Computed values

* first-order saddle point for N diffusion into the stepped Rh(211) surface, 9.9×10¹⁴ N atoms/cm² adlayer (7 per cell), weakest-bound atom, others on the surface, between most stable sites at ≤ 2.15 Å and 2.15–4.3 Å depth: rev-vdW-DF2 (remark: a whole plane shifted sideways, so it may depend on the slab's size) lower of the two N vibrational frequencies perpendicular to the path (host atoms fixed) 659 cm-1, N vibrational frequency (higher of two transverse modes, frozen lattice) 724 cm-1
* N absorbed interstitially just under the Sc-terminated ScSi(010) surface, axes c < a < b, the most weakly bound atom of an adsorbed layer of 5.2 N atoms/nm² (3 per cell), with the others left on the surface, most stable site 2.15 to 4.3 Å deep: rev-vdW-DF2 smallest of the three nitrogen vibration frequencies in the rigid-lattice approximation 354 cm-1, middle of three vibrational eigenfrequencies with only the N atom free to move 467 cm-1, N vibrational frequency (highest of three modes, frozen lattice) 523 cm-1
* atomic N on the Co/Si-terminated CoSi(100) surface, 1.3 N atoms/nm², most stable site: rev-vdW-DF2 smallest of the three nitrogen vibration frequencies in the rigid-lattice approximation 240 cm-1, middle of three vibrational eigenfrequencies with only the N atom free to move 461 cm-1, N vibrational frequency (highest of three modes, frozen lattice) 718 cm-1
* TS for inward diffusion of N at Cu(110), 1.8 N/nm², most stable surface site ↔ most stable subsurface site within the top 2.15 Å: rev-vdW-DF2 lower of the two N vibrational frequencies perpendicular to the path (host atoms fixed) 282 cm-1, N vibrational frequency (higher of two transverse modes, frozen lattice) 571 cm-1
* atomic nitrogen adsorbed on the silicon-terminated (021) surface of ZrSi2, axes c < a < b, the most weakly bound atom of an adsorbed layer of 9.8 N atoms/nm² (6 per cell), with the others left on the surface, most stable site: rev-vdW-DF2 (remark: the layer reconstructs the surface, and other reconstructions may be lower) smallest of the three nitrogen vibration frequencies in the rigid-lattice approximation 298 cm-1, middle of three vibrational eigenfrequencies with only the N atom free to move 405 cm-1, N vibrational frequency (highest of three modes, frozen lattice) 752 cm-1